Calculated properties

When the reaction Ir(cod)(Cp)* + O* → Ir(cod)* + cyclo[CH(O)CHCHCHCH]* on Ir(211) precovered with 7.7 O per nm² (1.82 nm² cell, cod: 1,5-cyclooctadiene) is calculated with harmonic transition-state theory on RPBE//rev-vdW-DF2 (remark: the path may rise further; the barrier may be too low, as DFT didn't follow the whole path; only an estimate, as no saddle converged; may be too fast, as any rise to the separated fragments isn't counted), the log10 k<sub>fwd</sub> (s⁻¹ per site, unit coverages) at 200 °C is -0.5, the log10 k<sub>fwd</sub> (s⁻¹ per site, unit coverages) at 300 °C is 1.9 and the log10 k<sub>fwd</sub> (s⁻¹ per site, unit coverages) at 400 °C is 3.5.